DFT results

| Crystal | Space group | Theory | Calculated band gap with spin-orbit coupling [eV] |
|---|---|---|---|
| RbTh2Se6 | Immm, orthorhombic | r2SCAN+rVV10 | 0.00 |